Calculated properties

tetragonal SrPbZrTiO6 (I-4); DFT (r2SCAN); E_f: -3.06 eV atom⁻¹